DFT results

r²SCAN gives Zr4In2AlGa in Cmmm (+1% (001) biaxial strain) a V/N of 20.8 Å³/atom.
MACE-MPA-0+D3(BJ) (machine-learned potential) predicts that bromoform (CHBr3) in P63 has a V/N of 26.5 Å³/atom.